Simulation summary

HfTi3Ge4Sb4 (Pmma), (001) surface, slab: large; r2SCAN; Ead of F using r²SCAN: -0.40 eV